Within DFT-HSE06, interstitial C in monoclinic ZrO2 in P21/c (charge -1, spin 1/2, about C1 symmetry, nucleus: Zr with 7 O at 2.05 to 2.34 Å and 1 C at 2.47 Å, 2.47 Å from the atom with the most spin) (remark: this charge is never the stable one; the isotropic part lacks core polarization) is found to have a ⁹¹Zr dipolar hyperfine term T (A∥ = a_iso + 2T) of -4.70 MHz.